DFT results

crystal; space group; method; density [g/cm³]; mean distance to the nearest neighbour [Å]; lattice constant a [Å]; lattice constant c [Å]; mean distance from the Cu site to its 12 nearest neighbours [Å]
Cu4Ag; I4/m; r2SCAN; 9.477; 2.550; 5.880; 3.669; 2.614